First-principles data

With r2SCAN meta-GGA, we obtain for Zr2Mn3Ga in R-3m (remark: With all its spins parallel, the crystal lies 55 meV per spin above this order in r2SCAN, which is far more than in the model. So its spins don't follow the model, and none of these values can be relied on) a mean spins by Hirshfeld partitioning (Mn) of 3.32 μB.
With r2SCAN meta-GGA, we obtain for Y3FeAl3Ge2 in P-62m a mean spins by Hirshfeld partitioning (Fe) of 1.99 μB.
With r2SCAN meta-GGA, we obtain for Ti3FePd2Al3 in P-62m a mean spins by Hirshfeld partitioning (Fe) of 0.95 μB.
Calculations on Ta2Nb3Fe in Cmmm with r2SCAN meta-GGA yield a mean spins by Hirshfeld partitioning (Fe) of 1.88 μB.
With r2SCAN meta-GGA, we obtain for Y2FeCuC in P4/mmm a mean spins by Hirshfeld partitioning (Fe) of 2.04 μB.
With r2SCAN meta-GGA, we obtain for TaNbMoFe in F-43m a mean spins by Hirshfeld partitioning (Fe) of 1.54 μB.
With r2SCAN meta-GGA, we obtain for Ti2CrIn in P4/mmm a mean spins by Hirshfeld partitioning (Cr) of 1.03 μB.
With r2SCAN meta-GGA, we obtain for VRuPt2 in P4/mmm a mean spins by Hirshfeld partitioning (V) of 1.10 μB.
Calculations on Y12Co6Ge in Im-3 with r2SCAN meta-GGA yield a mean spins by Hirshfeld partitioning (Co) of 0.80 μB.
With r2SCAN meta-GGA, we obtain for V2Te9 in C2/c a mean spins by Hirshfeld partitioning (V) of 1.52 μB.
With r2SCAN meta-GGA, we obtain for Cr2Rh9Pd in P4/mmm a mean spins by Hirshfeld partitioning (Cr) of 2.62 μB.
With r2SCAN meta-GGA, we obtain for TiNbMnFe in P4mm a mean spins by Hirshfeld partitioning (Fe) of 1.13 μB.
Calculations on Sc5Co2RhIn2 in P4/mbm with r2SCAN meta-GGA yield a mean spins by Hirshfeld partitioning (Co) of 0.66 μB.
With r2SCAN meta-GGA, we obtain for LaZr2Co2 in I4/mmm (remark: The state that began with all its spins parallel has lost its moments, and lies 2.3 meV per spin above this order in r2SCAN, which is far less than parallel spins do in the model. So its spins don't follow the model, and none of these values can be relied on) a mean spins by Hirshfeld partitioning (Co) of 0.56 μB.
With r2SCAN meta-GGA, we obtain for Ti2CrNi in P4/mmm a mean spins by Hirshfeld partitioning (Cr) of 1.48 μB.
Calculations on Ba2NiO4 in I4/mmm with r2SCAN meta-GGA yield a mean spins by Hirshfeld partitioning (Ni) of 0.70 μB.
With r2SCAN meta-GGA, we obtain for ScHfFeCu in P4mm a mean spins by Hirshfeld partitioning (Fe) of 1.31 μB.
Calculations on Y12Co6Ga in Im-3 with r2SCAN meta-GGA yield a mean spins by Hirshfeld partitioning (Co) of 0.88 μB.
With r2SCAN meta-GGA, we obtain for Cr2NiRh6 in C2/m a mean spins by Hirshfeld partitioning (Cr) of 2.71 μB.
Calculations on Ti4MnRu3 in P4/mmm with r2SCAN meta-GGA yield a mean spins by Hirshfeld partitioning (Mn) of 2.41 μB.
Calculations on V2Rh3Pt3 in Pmmm with r2SCAN meta-GGA yield a mean spins by Hirshfeld partitioning (V) of 1.16 μB.
Calculations on CrRh2Pd in P4/mmm with r2SCAN meta-GGA yield a mean spins by Hirshfeld partitioning (Cr) of 2.46 μB.
With r2SCAN meta-GGA, we obtain for CrIr8 in I4/mmm a mean spins by Hirshfeld partitioning (Cr) of 1.99 μB.
With r2SCAN meta-GGA, we obtain for Y6MoSb2 in P-62m a mean spins by Hirshfeld partitioning (Mo) of 0.64 μB.